{"compound": "MnPdAl2", "space_group": "#123", "method": "PBEsol", "remark": "without LO-TO splitting", "highest optical phonon frequency at Γ [cm^-1]": 327}